Calculated properties

With r²SCAN+rVV10, we obtain for LiK2SbI6 in R3 a Sb quadrupolar coupling magnitude of 0.294 MHz and a highest NQR transition frequency for Sb of 0.088 MHz. Calculations on the potassium barium iridium oxide KBa3IrO6 in R-3c with r²SCAN yield a Ba quadrupolar coupling magnitude of 106 MHz, a highest NQR transition frequency for Ba of 53.1 MHz, an electric field gradient V_zz at O of 9.70 ×10²¹ V/m², an asymmetry parameter η of the O EFG tensor of 0.49, an O quadrupolar coupling magnitude of 6.00 MHz and a highest NQR transition frequency for O of 1.73 MHz. With r²SCAN, we obtain for SrMgInAl2 intermetallic in Imm2 a Mg quadrupolar coupling magnitude of 5.20 MHz, a highest NQR transition frequency for Mg of 1.51 MHz, an electric field gradient V_zz at In of -3.95 ×10²¹ V/m², an asymmetry parameter η of the In EFG tensor of 0.83, an In quadrupolar coupling magnitude of 73.7 MHz and a highest NQR transition frequency for In of 11.6 MHz. Calculations on Ra2PBr in R-3m with r²SCAN+rVV10 yield a Br quadrupolar coupling magnitude of 9.51 MHz and a highest NQR transition frequency for Br of 4.75 MHz. With r²SCAN, we obtain for the calcium magnesium ruthenium germanide CaMgRu2Ge2 in P4mm a Mg quadrupolar coupling magnitude of 4.55 MHz, a highest NQR transition frequency for Mg of 1.37 MHz, an electric field gradient V_zz at Ru of 6.93 ×10²¹ V/m², an asymmetry parameter η of the Ru EFG tensor of 0.39, a Ru quadrupolar coupling magnitude of 77.1 MHz and a highest NQR transition frequency for Ru of 22.5 MHz. Calculations on the cesium sodium chromium bromide Cs2NaCrBr6 in P-3m1 with r²SCAN+U+rVV10 yield a Na quadrupolar coupling magnitude of 0.816 MHz, a highest NQR transition frequency for Na of 0.408 MHz, an electric field gradient V_zz at Cr of 0.079 ×10²¹ V/m², an asymmetry parameter η of the Cr EFG tensor of 0.08, a Cr quadrupolar coupling magnitude of 0.288 MHz and a highest NQR transition frequency for Cr of 0.144 MHz. With r²SCAN, we obtain for MgZrAu2Zn2 intermetallic in P-3m1 a Zr quadrupolar coupling magnitude of 20.1 MHz, a highest NQR transition frequency for Zr of 6.02 MHz, an electric field gradient V_zz at Zn of 9.07 ×10²¹ V/m², an asymmetry parameter η of the Zn EFG tensor of 0.00, a Zn quadrupolar coupling magnitude of 26.8 MHz and a highest NQR transition frequency for Zn of 8.03 MHz. Calculations on the gadolinium ruthenium boride GdRu4B4 in I4_1/acd with r²SCAN yield a Ru quadrupolar coupling magnitude of 63.0 MHz, a highest NQR transition frequency for Ru of 17.1 MHz, an electric field gradient V_zz at B of 0.41 ×10²¹ V/m², an asymmetry parameter η of the B EFG tensor of 0.79, a B quadrupolar coupling magnitude of 0.400 MHz and a highest NQR transition frequency for B of 0.220 MHz. With r²SCAN, we obtain for ScAuGaAl intermetallic in Pmmm a Ga quadrupolar coupling magnitude of 28.1 MHz, a highest NQR transition frequency for Ga of 16.0 MHz, an electric field gradient V_zz at Al of 1.82 ×10²¹ V/m², an asymmetry parameter η of the Al EFG tensor of 0.00, an Al quadrupolar coupling magnitude of 6.45 MHz and a highest NQR transition frequency for Al of 1.93 MHz. With r²SCAN, we obtain for Zr2MnFe3 in P63/mmc a Mn quadrupolar coupling magnitude of 36.1 MHz, a highest NQR transition frequency for Mn of 10.8 MHz, an electric field gradient V_zz at Fe of -4.45 ×10²¹ V/m² and an asymmetry parameter η of the Fe EFG tensor of 0.31. Calculations on Ba7NbB6O18 in R-3 with r²SCAN yield a B quadrupolar coupling magnitude of 2.53 MHz and a highest NQR transition frequency for B of 1.29 MHz. With r²SCAN, we obtain for YSc(BO3)2 in R-3 an O quadrupolar coupling magnitude of 3.44 MHz and a highest NQR transition frequency for O of 0.921 MHz.